## SrMoN2 (P63/mmc)
HSE06 results
calculated minimum direct band gap: 1.61 eV
calculated energy gap including spin-orbit interaction: 0.17 eV

## CuAlTe2 (Pmc21)
HSE06 results
calculated minimum direct band gap: 1.75 eV
calculated energy gap including spin-orbit interaction: 1.56 eV
expt.: CuAlTe2 (I-42d): band gap 2.06 eV (approximate)

## As2O5 (Pnma)
HSE06 results
calculated minimum direct band gap: 3.67 eV
calculated energy gap including spin-orbit interaction: 3.31 eV

## Sn2O3 (R-3)
HSE06 results
calculated minimum direct band gap: 3.49 eV
calculated energy gap including spin-orbit interaction: 3.26 eV

## Ga2SbP (Pna21)
HSE06 results
calculated minimum direct band gap: 1.42 eV
calculated energy gap including spin-orbit interaction: 1.29 eV

## GeSi2P3 (P4/m)
HSE06 results
calculated minimum direct band gap: 2.05 eV

## Cu11O12 (C2/m)
r2SCANh results
calculated minimum direct band gap: 0.95 eV
volumetric mass density: 6.07 g/cc
energy above the lowest-energy combination of other phases: 41 meV/atom

## ScInS2 (R-3m)
HSE06 results
calculated minimum direct band gap: 2.18 eV
calculated energy gap including spin-orbit interaction: 0.82 eV

## Cs2GaAlTe4 (C2)
HSE06 results
calculated minimum direct band gap: 2.67 eV
calculated energy gap including spin-orbit interaction: 2.34 eV

## Mg2ThTe4 (Pnma)
HSE06 results
calculated minimum direct band gap: 0.74 eV
calculated energy gap including spin-orbit interaction: 0.57 eV

## Mg2Sc2Ti2O9 (P-3c1)
HSE06 results
calculated minimum direct band gap: 4.72 eV
volumetric mass density: 3.95 g/cc
energy above the lowest-energy combination of other phases: 65 meV/atom

## ScSb5O14 (P21)
HSE06 results
calculated minimum direct band gap: 2.71 eV